Compound, System, Theory, Remark, Desorption energy (E_des) of the etch product [eV]
β-phase ZrF4(100) with a single added ZrF4 unit, "reaction Zr(NH2)4* → Zr(NH2)4(g) at the added Zr atom (originally bonded to 6 F), 1.54 nm² cell", r2SCAN+rVV10, not checked against measurements; a state may be metastable, 3.96
HfF4(100) carrying one additional HfF4 formula unit, "reaction Hf(Me2amd)3* + F* → HfF(Me2amd)3(g) (Me2amd = N,N'-dimethylacetamidinate) at the added Hf atom (originally bonded to 6 F), 1.52 nm² cell", ωB97M-V//r2SCAN+rVV10, not checked against measurements; a state may be metastable, 3.80
unmodified α-Al2O3(0001) surface, "reaction AlCl3(PEt3)2* + 3 H* (on O) → Al vacancy holding 3 H + AlCl3(PEt3)2(g) at a top Al atom (originally bonded to 3 O), 1.37 nm² cell", RPBE//r2SCAN+rVV10, not checked against measurements; a state may be metastable; crowded by its periodic images, 0.02
bare bixbyite Y2O3(111), "reaction YCl3(TMEDA)* + 3 H* (on O) → Y vacancy holding 3 H + YCl3(TMEDA)(g) (TMEDA = tetramethylethylenediamine) at a top Y atom (originally bonded to 5 O), 1.94 nm² cell", RPBE//r2SCAN+rVV10, not checked against measurements; a state may be metastable, 2.89
six-coordinate site of α-AlF3(01-12), "reaction AlCl3* → Al vacancy + AlCl3(g) at a top Al atom (originally bonded to 6 F), 1.92 nm² cell", r2SCAN+rVV10, not checked against measurements; a state may be metastable, 3.85
ZnF2(110) facet, "reaction Zn(OH)* + F* → Zn vacancy + ZnF(OH)(g) at a top Zn atom (originally bonded to 5 F), 1.65 nm² cell", RPBE//r2SCAN+rVV10, not checked against measurements, 2.02